Calculated properties

When Ca3N2H4 [R-3m] (temperature: 300, carriers: electrons, doping: 19) is calculated with r²SCAN's bands with HSE06's correction to the gap (without spin-orbit coupling), the theoretical bandgap used in the calculation is 3.18 eV.

When Pb(SCN)Cl [Pnma, #62] is calculated with r²SCAN, of the electrons alone, at long wavelengths, the birefringence is 0.389 and the refractive index is 2.246.

When NaSbTeO6 [P312] (temperature: 300) is calculated with Boltzmann equation in PET-MAD, on a structure that the potential relaxed and DFT didn't, the directionally averaged lattice contribution to the thermal conductivity at 300 K (MLFF + BTE) is 10.77 W/(m K), the lattice thermal conductivity (LTC) along the highest-LTC direction, MLFF-based BTE, 300 K is 15.23 W/(m K), the lowest principal lattice thermal conductivity (LTC) at 300 K from a phonon BTE calculation with a machine learning potential (MLP) is 1.87 W/(m K), the lattice thermal conductivity anisotropy ratio κ<sub>max</sub>/κ<sub>min</sub> at 300 K (BTE, machine-learned potential) is 8.15, the directionally averaged lattice thermal conductivity κ<sub>L</sub> of the isotopically pure crystal at 300 K from the phonon BTE with an ML potential is 10.95 W/(m K) and the average phonon broadening relative to mode frequency at 300 K from the BTE with a machine-learning force field is 1.5 %.

When ScNb<sub>4</sub>GaSi<sub>3</sub> [P2<sub>1</sub>, #4] is calculated with PBEsol, the average linear CTE at 300 K from full quasi-harmonic PBEsol calculations is 7.0 ×10⁻⁶ K⁻¹ and the proportion of the expansion from γ > 0 modes offset by γ < 0 modes at 300 K in PBEsol is 0.0 %.